formula; system; theory; remark; mid-film polar off-centering as a proportion of bulk, measured along the bulk off-centering direction [%]; magnitude of the in-plane cation–anion polar displacement at the film center [Å]; relative cation–anion displacement at the centre of the film (positive for cations shifted towards the positive surface) [Å]
free-standing (111) slab of polar orthorhombic (Pca21) HfO2 with 5 cation layers; P ∥ c, 2 × (O → NH) per face, 45 Å² cell; r²SCAN+rVV10; not checked against measurements; 79; 0.222; 0.079